DFT results

- CH$_{3}$OH* dissociation to CH$_{2}$OH* and H* on the Rh(111) surface at a Cp precoverage of 1.9 nm⁻², cell cross-section 1.57 nm^2: optB88-vdW//rev-vdW-DF2 (remark: not checked against measurements) ΔE$_{r}$ (each adsorbed species calculated separately) 0.00 eV
- reaction Sc(Me-amd)3* → Sc(Me-amd)2* + Me-amd* on Al/Sc-terminated Al3Sc(111) precovered with 2.0 Me-amd per nm², 2.03 nm² cell, Me-amd: N,N'-dimethylacetamidinate: harmonic transition-state theory on r2SCAN+rVV10//rev-vdW-DF2 (remark: the same calculation in rev-vdW-DF2 missed its lab check on clean surfaces' barriers; the layer rearranges into a higher form than its reference, and a lower one may exist; may be too fast, as any rise to the separated fragments isn't counted) log10 k$_{fwd}$ (s⁻¹) at 200 °C -3.9, log10 k$_{fwd}$ (s⁻¹) at 300 °C -1.7, log10 k$_{fwd}$ (s⁻¹) at 400 °C -0.2
- hydroxylated α-Al2O3(0001), with 15.3 bridging OH per nm², Zr atom (in ClZr; bonded to Cl, and to 3 O of the surface) of the adsorbed product of the step O-H* + (O)2ZrCl2* → (O)3ZrCl* + HCl (earlier: ZrCl4 binds at O-H and loses Cl as HCl, then the grafted group loses Cl as HCl to another O-H), coverage 0.73 per nm²: r2SCAN on r2SCAN+rVV10 geometries (remark: the product may have lower forms) ground-state Bader charge of Zr 2.53 e, QTAIM charge of Zr in the presence of the core hole, including the hole's charge 2.57 e, Bader electron gain ΔN of the adsorbate in response to core ionization (overestimates the transferred charge) 0.73
- amorphous Al$_{2}$O$_{3}$ film on amorphous InGaZnO$_{4}$, Sn on Ga's site with added H (charge +2; 2.0 Å into the amorphous InGaZnO4 from the interface; nearest its centre are O at 1.5 Å, O at 1.7 Å and H at 1.8 Å) in a stack: PBEsol on HSE06 geometries (remark: atoms' shifts narrowly missed their lab check; one small model of the interface; includes a wider rearrangement of the stack) defect-induced initial-state Ga 2p core-level shift for one atom 3.1 Å from the defect center 0.40 eV, defect-induced initial-state O 1s core-level shift for one atom 3.1 Å from the defect center 0.79 eV, defect-induced initial-state Ga 2p core-level shift for one atom 3.2 Å from the defect center 0.77 eV, defect-induced initial-state O 1s core-level shift for one atom 3.3 Å from the defect center 0.66 eV, defect-induced initial-state Al 2p core-level shift for one atom 3.4 Å from the defect center 0.53 eV, initial-state O 1s BE shift due to the defect for the atom with the lower of 2 distinct values 3.6 Å from its center 0.18 eV